Calculated properties

CsCoS2 in #71 by DFT (r2SCAN) -> theoretical energy band gap 0.35 eV
Co3Ni in #225 by DFT (r2SCAN) -> total magnetic moment per atom 1.60 μB/atom
EuAlH5 in #71 by DFT (r2SCAN) -> V/N 9.9 Å³/atom
RhTaO4 in #74 by DFT (r2SCAN) -> D_calc 8.78 g/cm³, cohesive energy 6.28 eV per atom